Formula	System	Functional	Remark	Result
the reaction H2O* → OH* + H* on Mo(110) precovered with 2.9 (CH3)3CN per nm²	1.75 nm² cell	rev-vdW-DF2	not checked against measurements	ΔrE for separately adsorbed species -1.59 eV
adsorbate-free In₂O₃(111) (bixbyite)	ligand transfer O* + TaF5 → O-TaF4* + F*, which hands F to a top In atom (originally bonded to 5 O), 1.78 nm^2 surface supercell	ωB97M-V//r2SCAN+rVV10	not checked against measurements; the ligand ends on another atom	E(product) − E(separated reactants) -2.34 eV
dissociation of adsorbed CF into C and F adatoms on Ru(0001) with 5.9 preadsorbed I atoms per nm²	cell cross-section 1.02 nm^2	optB88-vdW//rev-vdW-DF2	not checked against measurements	ΔrE for separately adsorbed species -0.20 eV
LaAlO₃ (amorphous)	reaction La-O + H2 → La-H + H-O of one molecule with one La-O bond, one site picked for a low TS, d(La–O) = 2.4 Å, CN(attacked La) = 7 O, CN(leaving O) = 1 Al + 2 La, angles to the bond at O = 102°, 125°	rev-vdW-DF2 on r2SCAN+rVV10 geometries	the same calculation in r2SCAN+rVV10 missed its lab check on reaction energies; a learned potential made the glass; other bonds change too; the search is unsure in glasses with a metal	E(product) − E(empty glass) − E(free molecule) 0.16 eV
CH₂C(O)CHC(CH₂)O* dissociation to CH₂C(O)CHC(CH)O* + H* at the (100) surface of rhodium	-	rev-vdW-DF2	not checked against measurements	ΔrE for separately adsorbed species 0.24 eV
dissociation of adsorbed SiH₂I₂ into adsorbed SiHI₂ and adsorbed H on the Si-terminated (011) surface of PtSi (b < a < c setting) precovered with 6.3 I per nm²	cell cross-section 1.58 nm^2	r2SCAN+rVV10//rev-vdW-DF2	not checked against measurements; the surface itself rearranges	ΔrE for separately adsorbed species 0.74 eV
clean (111)A surface of GaAs with 2×2 reconstruction	reaction GaCl3(g) → GaCl2* + Cl* (dissociative adsorption; GaCl2 goes to the As atom and Cl to the Ga atom) at two bonded surface atoms (bare Ga and bare As), periodic surface cell, 1.66 nm²	ωB97M-V//r2SCAN+rVV10	not checked against measurements; other bonds change too	energy of the product relative to the separated reactants -2.40 eV
reaction H₂O* + F* → HF* + OH* on the Ir(100) surface	-	optB88-vdW//rev-vdW-DF2	not checked against measurements	ΔrE for separately adsorbed species 0.04 eV
α-quartz SiO₂(0001) at a coverage of 9.7 F nm⁻²	etch step (*O)2SiF2 + HF(g) + NH3(g) → (*O)SiF3 + *OH + NH3(g) (HF breaking the Si-O back bond, with NH3 as the proton's relay), supercell cross-section 1.44 nm²	RPBE//r2SCAN+rVV10	not checked against measurements	reaction energy ΔEr (free reactants → free products) 0.29 eV; reaction energy from separated reactants to separated products at the most favorable site found -0.08 eV; energy of the adsorbed products relative to the separated reactants 0.02 eV
surface step Si₃H₈* + Br* → SiH₃SiH₂SiH₂* + HBr* on Si-terminated tetragonal WSi₂(112) with 6.4 Br per nm² already adsorbed	cell cross-section 1.24 nm^2	r2SCAN+rVV10//rev-vdW-DF2	not checked against measurements; the surface itself rearranges; the layer rearranges into a higher form than its reference, and a lower one may exist; the layer rearranges into a lower form than its reference; the layer has a lower arrangement that the search missed	ΔrE for separately adsorbed species 1.40 eV
loss of one F atom from adsorbed CH₃F to the Hf/N-terminated HfN(100) surface, leaving CH₃* and F*	-	r2SCAN+rVV10//rev-vdW-DF2	not checked against measurements	ΔrE for separately adsorbed species -3.53 eV
fluorine transfer from adsorbed SiF₄ to the Si-terminated HfSi(210) surface (b < c < a setting) to form adsorbed SiF₃	-	RPBE//rev-vdW-DF2	not checked against measurements	ΔrE for separately adsorbed species -0.75 eV
Cu(100) surface, no adsorbates or surface termination groups	reaction ZnEt2 → ZnEt* + Et* (dissociative adsorption), periodic surface cell, 1.01 nm²	r2SCAN+rVV10	not checked against measurements	energy of the product relative to the separated reactants -1.65 eV; energy of the product at the best site found, relative to the separated reactants -1.80 eV
Al(CH₃)₃F* → Al(CH₃)₂F* + CH₃* step on Al-terminated D0₂₃ ZrAl₃(110)	-	r2SCAN+rVV10//rev-vdW-DF2	this method puts whole depositions too far uphill	ΔrE for separately adsorbed species -0.52 eV
fluorinated monoclinic HfO₂(1̄11) surface at a F coverage of 18.3 nm⁻²	ligand transfer F* + Al(CH3)3 → CH3* + AlF(CH3)2, which hands CH3 to a top Hf atom (originally bonded to 5 F and 3 O; already with 1 CH3 in place of as many F), 1.31 nm^2 surface supercell	r2SCAN+rVV10	not checked against measurements; a surface atom is also pulled from its site; the product has a lower form; the starting surface has a lower form; the surface is metastable, as it has a lower form	reaction energy ΔE = E(separated products) − E(separated reactants) 1.14 eV; E_des(product) 2.61 eV
elementary step *SiF₃N(CH₃)₂ → *SiF₂N(CH₃)₂ + *F on the Si/Ti-terminated (131) facet of TiSi₂ (C54 structure, a < b < c)	-	rev-vdW-DF2	not checked against measurements	ΔrE for separately adsorbed species -1.52 eV
reaction Al(dmap)Cl* → Al(dmap)* + Cl* on Al-terminated NiAl(100)	dmap: 1-dimethylamino-2-propoxide	RPBE//rev-vdW-DF2	this method puts whole depositions too far uphill	ΔrE for separately adsorbed species -0.29 eV
CH₃NH₂* → CH₃NH* + H*, Al/Cu-terminated θ-CuAl₂(101)	-	r2SCAN+rVV10//rev-vdW-DF2	not checked against measurements	ΔrE for separately adsorbed species -0.44 eV
the reaction AlH(hfac)* → AlH* + hfac* on Al/Cu-terminated η2-CuAl(001) (axes b < c < a)	hfac: hexafluoroacetylacetonate	r2SCAN+rVV10//rev-vdW-DF2	this method puts whole depositions too far uphill	ΔrE for separately adsorbed species 1.05 eV
surface reaction SiH₃CH₃(a) → CH₃(a) + SiH₃(a) on Si-terminated NbSi₂(101̄2) with I preadsorbed at 5.2 atoms nm⁻²	cell cross-section 1.53 nm^2	rev-vdW-DF2	not checked against measurements; the surface itself rearranges; an adsorbed state may be short-lived; the layer rearranges into a higher form than its reference, and a lower one may exist	ΔrE for separately adsorbed species -0.62 eV
the reaction Sc(Me-amd)(Cp)* → Sc(Me-amd)* + (Cp)* on Sc/Si-terminated ScSi(010) (axes c < a < b)	Me-amd: N,N'-dimethylacetamidinate	r2SCAN+rVV10//rev-vdW-DF2	this method puts whole depositions too far uphill	ΔrE for separately adsorbed species 1.19 eV
reaction Ru(chd)(CO)3* → Ru(CO)3* + chd* on Al/Ru-terminated RuAl(110)	chd: 1,3-cyclohexadiene	r2SCAN+rVV10//rev-vdW-DF2	this method puts whole depositions too far uphill; the slab's lower magnetic state isn't used	ΔrE for separately adsorbed species -0.51 eV
otherwise clean GaN(101̄0) surface	reaction GaCl3(g) + NH2* → NH(GaCl2)* + HCl(g) (exchange with a surface group; the two bonds swap partners) at a surface Ga atom, neighbouring N capped by H, 1.32 nm² simulation cell	r2SCAN+rVV10	not checked against measurements; other bonds change too	net reaction energy including product desorption, from separated reactants to separated products -0.95 eV
InGaZnO₄ (amorphous)	reaction In-O + H2S → In-SH + H-O of one molecule with one In-O bond, single representative site, r(In–O) = 2.12 Å, 5 O on the attacked In, 4 In on the leaving O, angles to the bond 90°/99°/117°	PBE0-D3(BJ) on r2SCAN+rVV10 geometries	the same calculation in r2SCAN+rVV10 missed its lab check on reaction energies; a learned potential made the glass; other bonds change too; the search is unsure in glasses with a metal; the attacked bond doesn't fully break	E(product) − E(empty glass) − E(free molecule) 2.33 eV